Simulation summary

Crystal, Space group, System, Theory, Remark, Result
Hf3Au2, I4/mmm, -, PBEsol, -, bulk modulus 138 GPa
ScRuCo2C, P4/mmm, "(001) plane strained biaxially by +2%, remaining dimensions unchanged", HSE06, -, D(E) averaged from about 0.2 eV below to about 0.2 eV above EF 0.288 states/eV per atom; spin polarization near EF 32.09 %; largest single-site spin moment (m_max) 1.815 Bohr magnetons
Hg2MgZn3S6, Cm, -, MACE-MPA-0 (machine-learned potential), -, bulk modulus 59 GPa
SrCaAgP, F-43m, -, r²SCAN0, -, calculated band gap Eg 0.86 eV
Ga3NSb2, Pmm2, with the lattice vectors of Ga3NAs2, r2SCAN, -, average nearest-neighbor distance 2.151 Å; mean distance d_avg of the 4 nearest atoms from the Sb site 2.492 Å
NbMnTe4, P2/m, -, vdW-DF-cx, doubtful: it includes the strain energy of another functional's geometry, formation energy from the elements -0.22 eV/atom
LaFe2Al, R-3m, -, AM05+SOC, -, D(E) averaged from about 0.2 eV below to about 0.2 eV above EF 0.834 states/eV per atom; largest single-site spin moment (m_max) 1.875 Bohr magnetons; maximum absolute m_orb over all atomic sites 0.048 Bohr magnetons
Ir2ZnGe, P4/mmm, -, SevenNet-0 (machine-learned potential), -, bulk modulus 181 GPa
GdIrSi3, I4mm, -, r2SCAN, -, magnetic moment per atom 1.40 μ_B/atom
ordered CdTe0.5Se0.5, P-4m2, -, HSE06@PBE, -, calculated band gap Eg 1.22 eV
Ag8Al, I4/mmm, "(110) plane strained biaxially by +3%, remaining dimensions unchanged", LDA, -, D(E) averaged from about 0.2 eV below to about 0.2 eV above EF 0.292 states/eV per atom
BaSrPdAg, Amm2, -2% biaxial strain in the (001) plane, MS1, -, calculated band gap Eg 0.00 eV
Mn2Sb (dimanganese antimonide), P4/nmm, -, r2SCAN, not the ground state; doubtful; without LO-TO splitting, maximum zone-center phonon frequency (no LO-TO splitting) 213 cm^-1
KRbLaYTe2S2, P2/m, -, MACE-MPA-0 (machine-learned potential), doubtful: the cell and its end members may not have kept one structure, ΔE_mix vs. P2/m KRbLaYTe4 and P2/m KRbLaYS4 42.51 meV per atom
Ti3MnFe2, P4/mmm, at a pressure of 8 GPa, r2SCAN, -, D(E) averaged from about 0.2 eV below to about 0.2 eV above EF 0.419 states/eV per atom; spin polarization near EF -51.76 %; largest single-site spin moment (m_max) 1.099 Bohr magnetons
ScGeSe3, Cmc21, -0.5% biaxial strain in the (010) plane, r2SCAN, -, calculated band gap Eg 0.00 eV
YCu2Al3, P6/mmm, -, AM05, -, D(E) averaged from about 0.2 eV below to about 0.2 eV above EF 0.252 states/eV per atom; modulus of rigidity (Hill average) 77.44 GPa; Hill Young's modulus EH 187.1 GPa; elastic constant C11 192.8 GPa; elastic constant C12 53.12 GPa; elastic constant C13 61.03 GPa
BeZn2O3, Imm2, -, PET-OMat-S (machine-learned potential), without LO-TO splitting, maximum zone-center phonon frequency (no LO-TO splitting) 726 cm^-1
Ba2MgCdZn2Se6, C2/m, -, r2SCAN, -, cell parameter a 14.05 Å; b lattice parameter 4.154 Å; c lattice constant 10.69 Å; volumetric mass density 5.412 g/cm3; average nearest-neighbor distance 2.654 Å; angle between the a and c axes of the conventional cell 91.86 deg
NbMoN2, Pnnm, -, PBEsol, -, Debye temperature from elastic constants 724.0 K
In4Sb3Bi, P-43m, "biaxial ε∥ = +1.5%, (001) plane", PBEsol, without LO-TO splitting, maximum zone-center phonon frequency (no LO-TO splitting) 165 cm^-1
ordered InTe0.25S0.75, Pm, -, PBEsol, -, bulk modulus 32 GPa
TaSbO5, P4/n, -, r2SCAN, -, minimum optical phonon frequency ω_min at the Γ point (imaginary modes negative) 63.91 cm^-1; average high-frequency dielectric constant 4.341; zero-frequency electronic refractive index (directional average) 2.083
Mg3SrO4, Cmmm, -, r2SCAN, -, minimum optical phonon frequency ω_min at the Γ point (imaginary modes negative) 132.1 cm^-1
Sr2CaLaIr, P4/mmm, -, PET-MAD-S 1.6 (machine-learned potential), -, minimum optical phonon frequency ω_min at the Γ point (imaginary modes negative) 37.55 cm^-1
CrRu2In, R-3m, -, WC, not the ground state, magnetic moment per atom 0.00 μ_B/atom
InNbO4 (indium orthoniobate), P2/c, at a pressure of 4 GPa, DD-RSH-CAM, -, calculated minimum direct band gap 6.326 eV
AlPSiS, P3m1, -, HSE06+D3, -, cell volume per atom 21.5 Å^3/atom
TaV2MoO6, R3, -, PBEsol, doubtful: it relaxed to a cell whose proportions differ from the given one's by over 8%, formation energy from the elements -2.18 eV/atom
CuC2NH2I, P-1, -, PET-MAD-S 1.6+D3(BJ) (machine-learned potential), -, bulk modulus 19 GPa
GeC (germanium carbide), P42/mnm, -, PBEsol+D3(BJ), -, cell volume per atom 12.5 Å^3/atom
Mg2CdZnO4, Cm, "biaxial ε∥ = -0.5%, (001) plane", r2SCAN, -, cell volume per atom 12.8 Å^3/atom